Q: What does HSE06 hybrid DFT give for the Ge_Al–Zn_Al pair in wurtzite AlN [P6_3mc, hexagonal] (charge +1, spin 1/2, about C1 symmetry, nucleus: Zn with 4 N at 1.95 to 2.22 Å, part of the defect, 2.22 Å from the atom with the most spin) (remark: the isotropic part lacks core polarization)?
A: The principal ⁶⁷Zn hyperfine value (smallest in size) is -35.4 MHz, the principal ⁶⁷Zn hyperfine value (middle in size) is -59.9 MHz and the principal ⁶⁷Zn hyperfine value (largest in size) is -63.2 MHz.